First-principles data

crystal & space group & method & remark & electron band mass [m_e] \\
\hline
trigonal PtCsRbF$_{6}$ & P312 & SOGGA & - & 3.32 \\
cubic BeLiP & F-43m & r²SCAN & - & 0.30 \\
cubic OsSrRb$_{2}$O$_{6}$ & Fm-3m & r²SCAN & - & 0.87 \\
monoclinic BaTeF$_{6}$ & C2/m & PBEsol & doubtful & 1.30 \\
tetragonal B$_{3}$N$_{2}$P & I-4m2 & GAM & - & 0.48 \\
trigonal ZrLiNaF$_{6}$ & P312 & PBEsol & doubtful & 5.67 \\
trigonal Pb$_{3}$MgS$_{4}$ & P3m1 & LDA & - & 0.48 \\
NaAgCaSnS4 & I-4 & r²SCAN & - & 0.39 \\
trigonal Ga$_{3}$In$_{3}$Y$_{2}$P$_{8}$ & P3m1 & mTASK & - & 0.21 \\
Cl5 Na2 Sc1 & P4/mmm & SCAN+rVV10 & doubtful & 2.91 \\
SrZrP2O8 & C2/m & r²SCAN+D3(BJ) & - & 1.91 \\
trigonal Zn$_{6}$SeTe$_{5}$ & P3m1 & PBEsol & - & 0.11 \\
tetragonal ScAgSe$_{2}$ & I-42d & TASK & - & 1.27 \\
cubic Sr$_{2}$Ge & Fm-3m & MGGAC & - & 0.56 \\
cubic PbOsVLi & F-43m & HSE06 & - & 0.70 \\
rhombohedral La$_{4}$Sr$_{2}$BaO$_{9}$ & R3 & PBEsol & - & 0.54 \\
Zn2SnSiO6 & R3 & MGGAC & - & 0.28 \\
triclinic Ga$_{2}$ZnSTeSe$_{2}$ & P1 & PBEsol+D3(BJ) & - & 0.15 \\
InBPSb & R3m & PBEsol+D3 & - & 0.31 \\
tetragonal Al$_{7}$PSb$_{6}$ & I-4m2 & PBEsol & - & 0.21 \\
trigonal AlSiO$_{3}$ & P-31m & AM05 & - & 1.07 \\
Na3AgBr3I & Pm-3m & r²SCAN & - & 0.30 \\
trigonal Al$_{2}$Mg$_{2}$Se$_{3}$Te$_{2}$ & P-3m1 & r²SCAN+D3(BJ) & - & 0.32 \\
trigonal Sn$_{2}$Hf$_{3}$S$_{5}$Se$_{5}$ & P3m1 & r²SCAN+D3(BJ) & - & 0.44 \\